DFT results

H-occupied O vacancy in amorphous In-Sn oxide with In:Sn = 9:1, charge +1, with H bonded to In at 1.83 Å, In at 1.91 Å, and 2.61 Å from the nearest O / r2SCAN meta-GGA (remark: a learned potential made the glass; this method's wavenumbers just missed their lab check) / top harmonic frequency among the H vibrations 1660 1/cm / net charge on H by Bader partitioning -0.45 e